crystal & symmetry & theory & states at the Fermi level per eV per atom of its element (Sc 3d) & states at the Fermi level per eV per atom of its element (Ag 4d) \\
\hline
Sc3Mg3Ag2 & Pmmm & r2SCAN & 1.14 & 0.053 \\